Calculated properties

When a Ga atom (neighbours O at 1.83, 1.84, 1.85 and 1.87 Å; nearest metal Zn at 3.01 Å; 2.47 Å from the defect) at interstitial H (charge +1; as a hydroxyl; nearest metals Ga at 2.5 Å, In at 2.7 Å, Zn at 3.0 Å, In at 3.2 Å and Ga at 3.6 Å) in amorphous InGaZnO4 (cooled at 270 K/ps) is calculated with r²SCAN (remark: such values missed their lab check; a learned potential made the glass), the quadrupole coupling C_Q of ⁷¹Ga is -11.8 MHz and the field-gradient asymmetry η is 0.47.